{"formula": "second transition state in the aqueous oxidation of the Si-H bond of Si(SiH3)F2-H (a cluster model of silicon) by ClO⁻", "case": "3 further explicit waters, etchant at 1 mol/L, multistep oxidation; at this point: H-O forms, Si-H breaks and O-Cl breaks", "xc": "ωB97M-V/SMD//B3LYP-D4", "Si(central)–H(leaving) Wiberg index": 0.55, "intrinsic atomic orbital partial charge on the central silicon atom [e]": 1.41, "net atomic charge of the leaving H from IAO population analysis [e]": -0.18}
{"formula": "intermediate in the aqueous cleavage of the Si-H bond of Si(OSiH3)(SiH3)2-H (a cluster model of silicon's native oxide) by HF2⁻ with NH4⁺", "case": "3 further explicit waters, etchant at 1 mol/L, its parts already together, associative path; at this point: adduct", "xc": "ωB97M-V/SMD//B3LYP-D4", "Si(central)–H(leaving) Wiberg index": 0.91, "intrinsic atomic orbital partial charge on the central silicon atom [e]": 0.69, "net atomic charge of the leaving H from IAO population analysis [e]": -0.16, "Wiberg bond index (WBI) for the new Si-F bond": 0.34}
{"formula": "transition state in the aqueous oxidation of the Si-H bond of Si(SiH3)3-H (a cluster model of silicon) by HO2⁻", "case": "6 further explicit waters, etchant at 1 mol/L, one-step oxidation; at this point: Si-O forms, H-O forms, Si-H breaks and O-O breaks", "xc": "ωB97M-V/SMD//B3LYP-D4", "remark": "probably too high, as this functional overestimates saddles with a long O-O bond", "Si(central)–H(leaving) Wiberg index": 0.60, "intrinsic atomic orbital partial charge on the central silicon atom [e]": 0.34, "net atomic charge of the leaving H from IAO population analysis [e]": -0.07, "Si-O Wiberg bond order (forming bond)": 0.45}
{"formula": "first transition state in the aqueous oxidation of the Si-H bond of Si(SiH3)2(OH)-H (a cluster model of silicon) by H2O2", "case": "3 further explicit waters, etchant at 1 mol/L, multistep oxidation; at this point: Si-O forms and H transfer", "xc": "ωB97M-V/SMD//B3LYP-D4", "Si(central)–H(leaving) Wiberg index": 0.78, "intrinsic atomic orbital partial charge on the central silicon atom [e]": 0.73, "net atomic charge of the leaving H from IAO population analysis [e]": -0.26, "Si-O Wiberg bond order (forming bond)": 0.32}
{"formula": "SiH(SiH3)F-H in water", "case": "pre-attack state, target bond denoted by the dash", "xc": "ωB97M-V/SMD//B3LYP-D4", "Si(central)–H(leaving) Wiberg index": 0.92, "intrinsic atomic orbital partial charge on the central silicon atom [e]": 0.93, "net atomic charge of the leaving H from IAO population analysis [e]": -0.16, "highest occupied orbital eigenvalue εH [eV]": -10.294, "LUMO energy level (E_LUMO, potentially a diffuse state) [eV]": 0.876}
{"formula": "the second intermediate in the aqueous oxidation of the Si-H bond of SiH(OH)2-H by peracetic acid", "case": "3 further explicit waters, etchant at 1 mol/L, multistep oxidation; at this point: adduct", "xc": "ωB97M-V/SMD//B3LYP-D4", "Si(central)–H(leaving) Wiberg index": 0.84, "intrinsic atomic orbital partial charge on the central silicon atom [e]": 1.35, "net atomic charge of the leaving H from IAO population analysis [e]": -0.25}
{"formula": "second transition state in the aqueous cleavage of the Si-H bond of Si(SiH3)F2-H (a cluster model of silicon) by water (helped by NH3)", "case": "3 further explicit waters, etchant at 1 mol/L, associative path; at this point: Si-H breaks and H transfer", "xc": "ωB97M-V/SMD//B3LYP-D4", "Si(central)–H(leaving) Wiberg index": 0.25, "intrinsic atomic orbital partial charge on the central silicon atom [e]": 1.52, "net atomic charge of the leaving H from IAO population analysis [e]": -0.29}
{"formula": "the transition state in the aqueous oxidation of the Si-H bond of SiH(SiH3)2-H (a cluster model of silicon) by H2O2 with HF", "case": "3 further explicit waters, etchant at 1 mol/L, its parts already together, one-step oxidation; at this point: Si-O forms, H-O forms, Si-H breaks, O-O breaks and 4 H transfers", "xc": "ωB97M-V/SMD//B3LYP-D4", "Si(central)–H(leaving) Wiberg index": 0.70, "intrinsic atomic orbital partial charge on the central silicon atom [e]": 0.48, "net atomic charge of the leaving H from IAO population analysis [e]": -0.12, "Si-O Wiberg bond order (forming bond)": 0.39}
{"formula": "the first transition state in the aqueous cleavage of the Si-H bond of Si(SiH3)2(OH)-H (a cluster model of silicon) by HF2⁻ with NH4⁺", "case": "3 further explicit waters, etchant at 1 mol/L, its parts already together, associative path; at this point: Si-F forms and 2 H transfers", "xc": "ωB97M-V/SMD//B3LYP-D4", "Si(central)–H(leaving) Wiberg index": 0.86, "intrinsic atomic orbital partial charge on the central silicon atom [e]": 0.71, "net atomic charge of the leaving H from IAO population analysis [e]": -0.22, "Si-F Wiberg bond order (forming bond)": 0.15}
{"formula": "first transition state in the aqueous oxidation of the Si-H bond of SiH(GeH3)2-H (a cluster model of SiGe) by H2O2 with HF", "case": "3 further explicit waters, etchant at 1 mol/L, its parts already together, multistep oxidation; at this point: Si-O forms and H transfer", "xc": "ωB97M-V/SMD//B3LYP-D4", "Si(central)–H(leaving) Wiberg index": 0.88, "intrinsic atomic orbital partial charge on the central silicon atom [e]": 0.57, "net atomic charge of the leaving H from IAO population analysis [e]": -0.17, "Si-O Wiberg bond order (forming bond)": 0.36}